Calculated properties

We ran r2SCAN+rVV10 on Ba1 Te2 Y1 [R3̄m] and found that its Y–Te nearest-neighbor distance is 3.12 Å and its Ba–Te nearest-neighbor distance is 3.42 Å.
We ran r2SCAN on Ag1 Ba2 F2 O2 [I4/mmm] and found that its Ag–O nearest-neighbor distance is 2.15 Å and its Ba–F nearest-neighbor distance is 2.66 Å.